First-principles data

r2SCAN predicts that LaLuNi2Al4 in Amm2 has a quadrupole coupling size (Lu) of 1710 MHz and a highest NQR line (Lu) of 349 MHz.
r²SCAN+U gives PuCrAcO6 in P-31c a field gradient Vzz (O) of -3.84 ×10²¹ V/m², a field gradient's asymmetry (O) of 0.86, a quadrupole coupling size (O) of 2.38 MHz and a highest NQR line (O) of 0.644 MHz.
r²SCAN+rVV10 gives CsNdZnTe3 in Cmcm a mean Bader basin volume (Cs) of 39.4 Å³, a mean Bader basin volume (Nd) of 20.9 Å³, a mean Bader basin volume (Zn) of 16.9 Å³ and a mean Bader basin volume (Te) of 48.4 Å³.
r2SCAN predicts that Al5PdTi in P4/mmm has a shear modulus of 60.9 GPa, a Young's modulus of 156 GPa, a Poisson ratio of 0.28, a density of 4.22 g/cm³, a hydrostatic bulk modulus of 117 GPa and a universal anisotropy index of 0.28.
r2SCAN predicts that Sn2Ni4CaSr in P-6m2 (remark: metallic, and in good metals electrons carry most of the heat) has a bulk over shear modulus of 2.12, a longitudinal sound speed of 4.31 km/s, a transverse sound speed of 2.32 km/s, a mean sound speed of 2.59 km/s, a Debye temperature of 281 K and a minimum lattice thermal conductivity of 0.66 W/(m K).
r2SCAN predicts that CrMo2W in P4/mmm has a sizes of spin moments (with spin-orbit coupling, W) of 0.15 μB, a sizes of spin moments (with spin-orbit coupling, Mo) of 0.31 μB, a sizes of spin moments (with spin-orbit coupling, Cr) of 0.79 μB and a net spin moment (with spin-orbit coupling) of 0.22 μB per formula unit.
r2SCAN predicts that Sn3AuCa3Ge2 in P-62m has a width of hyperbolic range of 0.00 eV and a mean interband ε2 from 800 to 2500 nm of 36.
r²SCAN+rVV10 predicts that FrCuPuS3 in Cmcm has a magnetic moment of 0.67 μB per atom.
r2SCAN gives SrNiIrSn2 in I-4m2 an electrons per atom (filled shells, Ni 3d) of 8.9, a band centre from the Fermi level (filled shells, Ni 3d) of -1.93 eV, an electrons per atom (filled shells, Ir 5d) of 8.3, a band centre from the Fermi level (filled shells, Ir 5d) of -2.69 eV, an electrons per atom (filled shells, Sn 5s) of 1.5 and a band centre from the Fermi level (filled shells, Sn 5s) of -7.98 eV.
r2SCAN predicts that In6PdRhBa2 in Immm has an interband ε2 (0.5 eV) of 28, an interband ε2 (0.75 eV) of 32, an interband ε2 (1 eV) of 35, an interband ε2 (1.25 eV) of 38, an interband ε2 (1.5 eV) of 34 and an interband ε2 (2 eV) of 25.
r2SCAN predicts that In2Y2Sr in P4/mbm has a field gradient Vzz (In) of -15.7 ×10²¹ V/m², a field gradient's asymmetry (In) of 0.49, a quadrupole coupling size (In) of 294 MHz and a highest NQR line (In) of 48.0 MHz.
r2SCAN gives CaSn(AsO4)2 in C2/m a bulk over shear modulus of 1.51, a longitudinal sound speed of 5.23 km/s, a transverse sound speed of 3.10 km/s, a mean sound speed of 3.43 km/s, a Debye temperature of 429 K and a minimum lattice thermal conductivity of 1.1 W/(m K).
r2SCAN predicts that Al2Zn4MgBa in R-3m has a field gradient Vzz (Ba) of -3.02 ×10²¹ V/m², a field gradient's asymmetry (Ba) of 0.00, a quadrupole coupling size (Ba) of 17.2 MHz, a highest NQR line (Ba) of 8.62 MHz, a field gradient Vzz (Mg) of -0.67 ×10²¹ V/m² and a field gradient's asymmetry (Mg) of 0.00.
r2SCAN predicts that Ga2ZnSrSi in Imm2 has a mean Bader basin volume (Sr) of 18.7 Å³, a mean Bader basin volume (Zn) of 17.6 Å³, a mean Bader basin volume (Ga) of 20.2 Å³ and a mean Bader basin volume (Si) of 23.4 Å³.
r2SCAN predicts that Na3ErP2O8 in C2/m (remark: 4f levels left out) has an energy above hull of 0.0 meV/atom and a density of 4.11 g/cm³.
r²SCAN shifted to the HSE06 gap gives Pt3Zr3As4 in I-43d a direct absorption at 589 nm of 42 per μm and an efficiency of an ideal solar cell 0.5 μm thick by direct absorption of 25.5 %.
r2SCAN predicts that MgPtAuZn in I-4m2 has a shear modulus of 31.6 GPa, a Young's modulus of 87.8 GPa, a Poisson ratio of 0.39, a density of 12.9 g/cm³, a hydrostatic bulk modulus of 134 GPa and a universal anisotropy index of 2.7.
r2SCAN gives Zr4AuGa in P4/mcc a bulk modulus of 119 GPa.
HSE06 predicts that Nb3YbO6 in P6_322 has a computed band gap of 0.15 eV.
r2SCAN gives HfAc2O2N2 in I4/mmm a distance to the next valence band of 0.00 eV.
r2SCAN gives InHf3 in I4/mmm a volume of 21.8 Å³ per atom.
r²SCAN+rVV10 predicts that KCsSiSe3 in C2/m has a field gradient Vzz (Cs) of 4.52 ×10²¹ V/m², a field gradient's asymmetry (Cs) of 0.29, a quadrupole coupling size (Cs) of 0.375 MHz, a highest NQR line (Cs) of 0.080 MHz, a field gradient Vzz (K) of -0.84 ×10²¹ V/m² and a field gradient's asymmetry (K) of 0.75.
r2SCAN gives LaGaAl2 in Ama2 a colour CIELAB (L*) of 83, a colour CIELAB (a*) of 1, a colour CIELAB (b*) of 2 and a colour CIELAB (C*) of 2.
r²SCAN+U shifted to the HSE06 gap gives LiSnVCl6 in P-31c a refractive index at long wavelengths of 2.02, an electronic permittivity of 4.08, a refractive index at 589 nm of 2.14, a birefringence at long wavelengths of 0.015, a birefringence at 589 nm of 0.001 and an onset of direct absorption at 1 per μm of 2.25 eV.
r2SCAN predicts that SnAuCu2Se4 in I-42m has a resistivity times mean free path along worst axis of 25.0 ×10⁻¹⁶ Ω m².
r²SCAN+U predicts that K3CrO6H6 in R-3c has a bulk over shear modulus of 1.98, a longitudinal sound speed of 4.65 km/s, a transverse sound speed of 2.55 km/s, a mean sound speed of 2.85 km/s, a Debye temperature of 377 K and a minimum lattice thermal conductivity of 1.1 W/(m K).
r2SCAN gives Ti4SiAsN2 in P-6m2 an absorption of a small sphere in water (400 to 700 nm) of 15 μm²/μm³ and an absorption of a small sphere in water (700 to 1350 nm) of 5.0 μm²/μm³.
r²SCAN+rVV10 shifted to the HSE06 gap gives C32H34B2N4O4 in P-1 a computed onset above band gap of 0.38 eV, an onset of direct absorption at 10 per μm of 2.43 eV, a direct absorption at 589 nm of 1.4 per μm and an efficiency of an ideal solar cell 0.5 μm thick by direct absorption of 14.0 %.
r2SCAN gives Ni6Y12Ca in Im-3 a states at the Fermi level of 0.93 per eV per atom.
r²SCAN+rVV10 gives PuURb2Se4 in P2/m a magnetisation of 0.37 T and a spin polarisation at Fermi level of 100 %.
HSE06 gives MgB3F12 in P6_3/m a computed band gap of 0.00 eV.
HSE06 gives Na3LiCrSbO6 in C2 a sizes of the largest moments within atomic spheres (Cr) of 2.50 μB.